Simulation summary

r2SCAN + Boltzmann transport with a constant mean free path run on Pd-In compound Pd3In [No. 221], DFT-r2SCAN optimised crystal structure (remark: this method missed its lab check; the mean Hall coefficient's sign depends on the scattering that is assumed) finished: low-field ordinary Hall constant at 295 K (positive if hole-like) = 0.713 ×10⁻¹⁰ m³/C
r2SCAN-D4//ωB97X-D3(BJ) run on gas-phase dissociation InH2(OMe) → InH2 + OCH3 (remark: not checked against measurements) finished: energy required to break the bond at T = 0 K = 3.11 eV
rev-vdW-DF2 run on bare monoclinic WO3(001) substrate, ordered monolayer of the carboxylic acid C12H24O2 (R-COOH → RCOO* + H*, R = undecyl, H* on a surface anion) (remark: this kind of calculation missed its lab check; at one density or more, protons moved, so the layer isn't quite the equation's product) finished: most favorable packing density by energy per molecule (1.84 or 3.69) = 3.69 molecules/nm²
LAK ΔSCF on r2SCAN geometries run on TaN(001)/m-HfO2(001)/TaN(001) MIM structure, O atom (bonded to 3 Hf at 2.11 to 2.53 Å and 1 Ta at 2.23 Å; 2.2 Å into the monoclinic HfO2(001) from the electrode's outer plane) in a stack (remark: atoms' shifts narrowly missed their lab check; one small model of the interface; the stack has a lower, rebuilt form; the oxide's binding energies are probably too high) finished: O 1s XPS peak position in binding energy (EF = 0, calibrated to one measured peak) = 531.98 eV
rev-vdW-DF2//r2SCAN+rVV10 run on monolayer MoS2, after adsorbing 11.5 F per nm², 1.40 nm² cell (remark: a rebuilt layer, which a real surface needn't reach; its electronic state is in doubt) finished: change in the vacuum level from the unmodified surface, with potentials aligned deep in the slab = 0.42 eV
r2SCAN with semicore states run on amorphous Ga-Zn-O with Ga:Zn = 5:1, Zn atom (bonded to 5 O at 2.05 to 2.11 Å), pristine structure from quench run 2 (remark: such values missed their lab check; a learned potential made the glass) finished: C_Q(⁶⁷Zn) = 13.0 MHz
transition-state theory on r2SCAN+rVV10 run on Co (0001), bare, HfCl4 adsorbed, surface cell area 0.84 nm² finished: Arrhenius activation energy of molecular desorption at 250 °C = 2.09 eV, log10 of the prefactor of molecular desorption in s⁻¹ at 250 °C = 16.7, log10 of the rate constant for non-dissociative desorption in s⁻¹ at 150 °C = -8.2, log10 of the rate constant for non-dissociative desorption in s⁻¹ at 250 °C = -3.4, log10 of the rate constant for non-dissociative desorption in s⁻¹ at 350 °C = -0.2, log10 of the rate constant for non-dissociative desorption in s⁻¹ at 450 °C = 2.1
r2SCAN+rVV10 run on Ru (0001), bare, reaction AlMe2(OiPr) → AlMe(OiPr)* + Me* (AlMe2(OiPr) = isopropoxodimethylaluminium) at a full inhibitor layer of (dimethylamino)trimethylsilane (bound by SiMe3(NMe2) → SiC5H14N* + ½ H2; 1.9 per nm²), surface cell area 1.57 nm² (remark: not checked against measurements; the inhibitors move aside, over an unknown barrier; the top may be a constrained point on the way into the layer) finished: transition-state energy relative to the separated reactants = 0.05 eV